DFT results

compound  space group  theory  remark  formation energy [eV/atom]
YTaN2  P6_3/mmc  r2SCAN  -  -1.64
Ta3W3Si2Ge  P-62m  PET-OMat-S (machine-learned potential)  -  -0.26
Nb2IrPd  P4/mmm  r²SCAN+rVV10  -  -0.47
Zr5Mo  P4/mmm  PBEsol  -  0.03
Hf8Sn  I4/mmm  HSE06  doubtful: it includes the strain energy of another functional's geometry  -0.07
Sc2Ta3C4  C2/m  PBEsol  -  -0.77
FeRhCo2  I-4m2  HSE06  doubtful: it includes the strain energy of another functional's geometry  -0.26
Rh5Zn  P4/mmm  PBEsol  -  -0.08
Mg2LaZn2Sn2  R-3m  MACE-MPA-0 (machine-learned potential)  -  -0.31
CoAgAl2  Cmme  WC  -  -0.25
BaSrY2F10  C2/m  r2SCAN  -  -4.27
GeSb2Se4  R3m  LAK  doubtful: it includes the strain energy of another functional's geometry  -0.11
Rb5CuSb2  R-3m  HSE06  -  -0.40
La4Zn4SiGe3  Imm2  LDA  doubtful: it includes the strain energy of another functional's geometry  -0.69
GaAl4P2Sb3  Cm  PBEsol  -  -0.26
Rb3Te2Se  P3  SevenNet-0+D3(BJ) (machine-learned potential)  doubtful: it relaxed to a cell whose proportions differ from the given one's by over 8%  -0.91